Compound; Symmetry; Case; Theory; Remark; Result; measured
RbNaF2; P4/mmm; -; PET-MAD-S 1.6 (machine-learned potential); without LO-TO splitting; top zone-centre optical mode 296 1/cm; -
GaAlAs2(010); Cm; slab thickness = 4.0 Å; MS2; doubtful: it includes the strain energy of another functional's geometry; surface formation energy 0.65 J m-2; -
Ti2Ni2GePt; Pmn2_1; -; SevenNet-l3i5 (machine-learned potential); doubtful: it relaxed to a cell whose proportions differ from the given one's by over 8%; average volume per atom 14.3 Å³ per atom; -
NbNiSi; F-43m; -; PET-OMat-S (machine-learned potential); -; average volume per atom 15.2 Å³ per atom; -
Ag8O3F; P-3m1; -; SevenNet-l3i5 (machine-learned potential); -; "Voigt–Reuss–Hill shear modulus 26.78 GPa; Hill-averaged Young's modulus 73.96 GPa; elastic constant C11 132.5 GPa; elastic constant C12 78.21 GPa; elastic constant C13 85.47 GPa; elastic constant C33 181.2 GPa"; -
LaB6; Pm-3m; (110) surface, 5.8 Å film; DFT-PBEsol; -; work function 4.96 eV; work function 2.5 eV (single crystal, (110) face, 298 K, clean, photoelectron spectroscopy)
K2RuMoO6; P4/mmm; Va(K)^0 center, 30 atoms per supercell; DFT-PBE; -; "mean outward displacement of first-shell atoms from the defect site -0.001 Å; max. displacement of host atoms 0.040 Å"; -
SrBi3; -; (111) film, about 12 Å thick, with Tl for the outermost Bi; PW91; -; work function 3.18 eV; -
HfZr3NbC3N2; Imm2; -; DFT-r2SCAN; -; E_form -1.40 eV atom⁻¹; -
InSe; Pnnm; -; PET-MAD-S 1.6+D3(BJ) (machine-learned potential); -; E_form -0.65 eV atom⁻¹; InSe (phase not stated): formation enthalpy -118 kJ/mol (298.15 K)
W2SSe3; P2/m; 2D sheet, layer count 1; PBE+D3(BJ); doubtful; ionization potential 5.34 eV; -
CGeSi4(010); Imm2; slab thickness = 7.2 Å; DFT-PBE; -; work function 4.81 eV; -